First-principles data

Within optB88-vdW//rev-vdW-DF2, the reaction MoO2Br2(g) + 3 SiH4(g) → Mo(s) + SiBr2(g) + 2 SiO(g) + 6 H2(g) (remark: this method missed its lab check, putting depositions too far uphill) is found to have a reaction energy (electronic) of 3.16 eV, a reaction free energy ΔG(T = 200 °C, p$_{i}$ = 1 bar for each gas) of -0.11 eV, a reaction free energy ΔG(T = 300 °C, p$_{i}$ = 1 bar for each gas) of -0.73 eV and a reaction free energy ΔG(T = 400 °C, p$_{i}$ = 1 bar for each gas) of -1.36 eV. Within r²SCAN+rVV10//rev-vdW-DF2, the reaction MoOCl4(g) + 2 SiCl4(g) + 7 H2(g) → MoSi2(s) + 12 HCl(g) + H2O(g) (remark: this method missed its lab check, putting depositions too far uphill) is found to have a reaction energy (electronic) of 5.49 eV, a reaction free energy ΔG(T = 200 °C, p$_{i}$ = 1 bar for each gas) of 3.31 eV, a reaction free energy ΔG(T = 300 °C, p$_{i}$ = 1 bar for each gas) of 2.81 eV and a reaction free energy ΔG(T = 400 °C, p$_{i}$ = 1 bar for each gas) of 2.33 eV.